First-principles data

Calculations on rhombohedral Sr4CaAl9 in R-3m, no. 166 with r2SCAN yield an average volume per atom of 24.8 Å^3/atom.
With r2SCAN, we obtain for LiSrYS3 in Cmcm an average volume per atom of 22.3 Å^3/atom.
Calculations on trigonal Y3P2Se in P-3m1, no. 164 with r2SCAN yield an average volume per atom of 23.3 Å^3/atom.
Calculations on orthorhombic ordered GeTe0.25Se0.75 in Pmn2_1, no. 31 with r2SCAN+rVV10 yield an average volume per atom of 24.2 Å^3/atom.
Calculations on tetragonal AgIn2AsS2 in I-4m2, no. 119 with r2SCAN yield an average volume per atom of 25.9 Å^3/atom.
With HSE06, we obtain for LiPrO2 in P21/c an average volume per atom of 12.6 Å^3/atom.
Calculations on triclinic Y2CuGe4O12 in P-1, no. 2 with r2SCAN yield an average volume per atom of 13.2 Å^3/atom.
Calculations on trigonal Sc6Zr2O in P-3m1, no. 164 with r2SCAN yield an average volume per atom of 21.5 Å^3/atom.